Simulation summary

At the PBEsol level, Li2ScSbS4 (P2/m, no. 10) shows an avg. distance from Li to its 6 NNs of 2.657 Å.

At the r2SCAN level, LiRuO3 (C2/m) shows an avg. distance from Li to its 6 NNs of 2.078 Å.